r2SCAN run on W segregated at the Σ5 (210)[001] symmetric tilt grain boundary in fcc Cu, one solute per 0.86 nm² of GB, occupying the Cu site that is most compressed (remark: this method missed its lab check) finished: segregation energy from a substitutional site in bulk Cu (negative if bound) = -0.08 eV